PET-MAD-S 1.6 (machine-learned potential) predicts that N at the C position in Ga2CO (P3m1) (1/9 substitution) has a substitution energy of -2.3 eV.

DFT (PBEsol) predicts that a (100)-oriented surface of Co2PtAl (I4/mmm) (film thickness 5.5 Å) has a work function of 4.8 eV.

DFT-LDA predicts that ZnTe (F-43m) (remark: doubtful) has a static dielectric constant of 11. Experimentally, it has a static permittivity of 10.4 (cubic, 300 K).

r2SCAN meta-GGA gives a (110)-cut slab of platinum dialuminide (~8 Å thick, outermost Al replaced by In) a density of states within about 0.2 eV of the Fermi level of 0.433 states/eV per atom.

r2SCAN meta-GGA gives a (110)-oriented surface of GeSiO4 (I4_1md) (film thickness 6.5 Å) (remark: doubtful: it includes the strain energy of another functional's geometry) a surface energy of 1.3 J/m².

r2SCAN meta-GGA predicts that a neutral Si-site vacancy in HfTi2Si3C6 (P31m) (36-site supercell) has a mean outward shift of the defect site's first shell of neighbours of 0.304 Å and a largest shift of a host atom of 0.442 Å.

PET-OMat-S (machine-learned potential) gives Li3Mo2AlO6 (C2/m) (remark: without LO-TO splitting) a highest zone-center phonon of 614 cm⁻¹.

PBE+D3(BJ) gives Hf4S4TeSe3 (Cm) a volume of 24 Å³ per atom.